We ran GGA-PBEsol on a 2D sheet of HfSSe (P3m1) (1L) and found that its electron affinity is 5.1 eV. When Si substituting for P in Al2NP (R3m) (1 in 7) is calculated with PET-OMAD-S (machine-learned potential), the substitution energy is 2.1 eV.